r2SCAN gives Ba2SrCa6 [C2/m] a ρλ along the worst axis of 64.8 ×10⁻¹⁶ Ω m² and a degree of transport spin polarisation of 32 %.
r²SCAN+U predicts that SrAg2CoF8 [P1] has a bulk/shear modulus ratio of 3.35, a longitudinal acoustic velocity of 4.09 km/s, a transverse elastic wave velocity v_t of 1.89 km/s, a mean sound velocity v_m of 2.13 km/s, a Debye characteristic temperature of 264 K and a κ_L,min of 0.76 W/(m·K).
r2SCAN predicts that AuIrF6 [P-1] has an Au magnetic moment of 0.48 Bohr magnetons and an Ir magnetic moment of 0.60 Bohr magnetons.
r2SCAN predicts that Pd2CuAu [P4/mmm] has a nearest-neighbour Cu–Au distance of 2.74 angstrom and a Pd–Pd nearest-neighbor distance of 2.74 angstrom.